* interstitial gallium near the interface between amorphous SiO2 and amorphous InGaZnO4 in model 2, 0.5 Å into the amorphous InGaZnO4 from interface 2, bonded to 5 O at charge +3, bonded to 1 In + 3 O at charge +1, Fermi level at the VBM of amorphous InGaZnO4, against α-Ga: HSE06 (remark: one site in one model; includes a wider rearrangement of the stack; not converged with the cell's size; a hybrid's energy for a metal is a doubtful reference; not checked against measurements) formation energy of the +1 charge state -2.57 eV
* SiH3 adsorbed on Ru/Si-terminated CsCl-type RuSi(110) precovered with 12.3 O per nm², 0.97 nm² cell: rev-vdW-DF2 (remark: this method missed its lab check on clean surfaces; the surface itself rearranges; the layer rearranges into a lower form than its reference; the search may have missed a lower arrangement of the layer; may include a further rebuilding of the surface) E_form using SiH4 gas and H2 gas as references -0.19 eV, change in E_ads with respect to the pristine surface (positive = less strongly bound) 1.15 eV
* HCOO(ads) on Rh(111) with an initial acetylacetonate coverage of 1.3 per nm², 1.57 nm² cell, acac: acetylacetonate: rev-vdW-DF2 (remark: this method missed its lab check on clean surfaces) energy of formation from H2O(g), CH4(g) and H2(g) 0.99 eV
* interstitial H near the a-HfO2/a-Al2O3 interface, 1.1 Å from interface 1 on the amorphous Al2O3 side, bonded to 1 O when charged +1 and to 1 Al + 1 Hf when charged -1, E_F at the valence-band top of amorphous HfO2, relative to molecular H2: r2SCAN (remark: one site in one model; its depth differs with its charge; not checked against measurements) formation energy of the +1 charge state -2.08 eV
* Hf on Si's site near the interface of monoclinic HfO2(001) on amorphous SiO2, 1.6 Å into the amorphous SiO2 from interface 2, at a site bonded to 4 O, Fermi level at the VBM of monoclinic HfO2, against hcp Hf and Si: HISS (remark: one site in one model; includes a wider rearrangement of the stack; its depth differs with its charge; a hybrid's energy for a metal is a doubtful reference; not checked against measurements) formation energy of the +1 charge state -0.04 eV
* interstitial O near the a-HfO2/a-In3GaZn2O8 interface, 5.8 Å into the amorphous In3GaZn2O8 from interface 2, bonded to 1 O at charge +2, bonded to 1 Ga + 2 In + 1 Zn at charge -2, Fermi level at the VBM of amorphous In3GaZn2O8, against O2 molecules: r2SCAN (remark: one site in one model; the defect moves or rebonds away from this site; its depth differs with its charge; not checked against measurements) formation energy of the -1 charge state 1.87 eV
* Cu_Ga defect near the interface between amorphous Al2O3 and the amorphous InGa3Zn2O8 beneath it, 0.4 Å into the amorphous InGa3Zn2O8 from interface 1, at a site bonded to 4 O, Fermi level at the VBM of amorphous InGa3Zn2O8, against fcc Cu and α-Ga: HISS (remark: one site in one model; includes a wider rearrangement of the stack; not converged with the cell's size; its depth differs with its charge; a hybrid's energy for a metal is a doubtful reference; not checked against measurements) formation energy of the +3 charge state 0.66 eV, formation energy of the +2 charge state 1.28 eV
* H interstitial defect near the Al2O3–In0.5Ga0.5As(110) interface, 6.0 Å into the amorphous Al2O3 from interface 2, the lower (110) face of In0.5Ga0.5As against Al2O3, bonded to 1 O at charge +1, bonded to 2 Al at charge -1, Fermi level at the VBM of In0.5Ga0.5As, against H2 molecules: HSE06 (remark: one site in one model; includes a wider rearrangement of the stack; its depth differs with its charge; not checked against measurements) formation energy of the -1 charge state 0.44 eV